| Compound | Symmetry | Functional | Energy of mixing from CsHF2 and TlHF2 in the R-3m structure [meV/atom] | Highest zone-centre vibration of the computed cell [cm⁻¹] |
|---|---|---|---|---|
| Cs<sub>2</sub>TlH<sub>3</sub>F<sub>6</sub> | C2/m | PBEsol | -0.496 | 1622 |